DFT results

C10H6Br2AuI4N2 [#2] by r²SCAN (remark: doubtful: it includes the strain energy of another functional's geometry) => formation energy from the elements 0.0 eV per atom
intermetallic Mn4Co5 [#139], uniaxial strain ε = +2.4% along [100] by HSE06 => magnetic moment 2.6 μB per atom
Cd4ZnS5 (cadmium zinc sulfide) [#119], (001) in-plane biaxial strain of -2.4% by rSCAN (remark: doubtful) => extinction coefficient k at 589 nm 0.231
intermetallic FePd2Cu [#139], +−+− spin arrangement by WC => max. atomic spin moment m_s 3.190 Bohr magnetons, relative energy ΔE (FM start = 0) 139.6 meV per Fe atom
intermetallic ZrRh6Al [#123], (001) in-plane biaxial strain of +2% by SevenNet-0 (machine-learned potential) => strain energy per atom 3.820 meV per atom, average in-plane normal stress (+ tensile, − compressive) 1.972 GPa
In2 Se1 Te1 [#69], (010) in-plane biaxial strain of -2.25% by HSE06 => theoretical energy band gap 0.2 eV
Sr8Sn3GeP8 [P1] by PET-OMat-S (machine-learned potential) => volume per atom 28 Å³ per atom
Ge4 Hf3 Sb4 Sc1 [#25] by PBEsol => N(E) within ~0.4 eV of E_F 0.410 states/eV per atom, energy difference ΔE with respect to the I4mm ordered configuration 1.578 meV per atom
intermetallic Pd2InBi3 [#38] by r²SCAN => volume per atom 25 Å³ per atom
intermetallic VRuFeIn [#216] by PBEsol => lowest zone-center optical phonon frequency (negative if imaginary) 151.0 cm⁻¹
GeO2 [C2/m], +0.5% uniaxial strain along [001] by HSE06 => longest O–X distance (X = first-shell neighbor) 1.746 angstrom, average lateral strain -0.167 %
intermetallic Al3Co4Ag [#156] by PET-OMat-S (machine-learned potential) => incompressibility 124 GPa
Y9In3O2 (yttrium indium oxide) [#164], shear strain of +3.6% between the [11-20] and [1-100] directions by optB88-vdW => N(E) within ~0.4 eV of E_F 0.801 states/eV per atom
Ni6Cu5Al [Immm], -2% uniaxial strain along [010] by r²SCAN => longest Ni–X distance (X = first-shell neighbor) 2.558 angstrom, average lateral strain 0.923 %
Co12Ag3Pd [P-6m2] by PBEsol => formation energy from the elements 0.2 eV per atom
Hf1 Nb1 Se2 Te2 [#156] by LDA => N(E) within ~0.2 eV of E_F 0.568 states/eV per atom
Al2B4SbAs5 [Cm] by PBEsol => formation energy from the elements 0.1 eV per atom
intermetallic LiYbGa [#187] by r2SCAN-L (remark: doubtful: it includes the strain energy of another functional's geometry) => formation energy from the elements -0.3 eV per atom
nickel nitride [#182], (10-10) in-plane biaxial strain of +1% by HISS => N(E) within ~0.2 eV of E_F 0.320 states/eV per atom, strain energy per atom 1.896 meV per atom, average in-plane normal stress (+ tensile, − compressive) 3.208 GPa
magnesium plumbide [#225] by r²SCAN => lowest zone-center optical phonon frequency (negative if imaginary) 176.3 cm⁻¹
intermetallic Mg4CoCu3 [#123] by r²SCAN => incompressibility 75 GPa
intermetallic CoNiCu [#156] by PBEsol => formation energy from the elements 0.1 eV per atom
xenon [#225] by HSEsol => theoretical energy band gap 7.3 eV; vs measured: Xe (solid): band gap 9.28 eV (Wannier exciton series limit, exciton absorption spectra)
C1 Ge3 Si4 [#156] by SevenNet-l3i5 (machine-learned potential) => Voigt–Reuss–Hill shear modulus 27.67 GPa, polycrystalline Young's modulus (Hill) 73.55 GPa, C11 91.11 GPa, C12 47.67 GPa, C13 59.29 GPa, C33 160.8 GPa
Ag2CdGeS3Se [Cm] by HSEsol => volume per atom 23 Å³ per atom
Pt4Cu2Se3S3 [P3m1], on the lattice of Pt4Ag2Se3S3 by r²SCAN => N(E) within ~0.4 eV of E_F 0.319 states/eV per atom
ScSe2 (scandium selenide) [#12] by r²SCAN => volume per atom 25 Å³ per atom
cadmium indium sulfide [#166], cell parameters taken from CdBi2S4 by vdW-DF-C09 => directionally averaged hole effective mass (harmonic mean) 1.239 m₀; vs measured: unstrained CdIn2S4 (Fd-3m): hole mass 0.3 m_e
rock-salt CdTe [Fm-3m], +1.5% biaxial strain in the (111) plane by vdW-DF3-opt2 => theoretical energy band gap 0.0 eV; vs measured: unstrained CdTe (phase not stated): band gap 1.5 eV (rounded value)
CaGe2O5 [P-1], -2.25% biaxial strain in the (001) plane, other dimensions held by PBEsol => theoretical energy band gap 3.1 eV
LiAuBr2 (lithium gold bromide) [#166] by mBEEF => volume per atom 27 Å³ per atom
In2Al2STe3 [P3m1], +1% biaxial strain in the (0001) plane by HSE06+D3 => average electron effective mass 0.21 m₀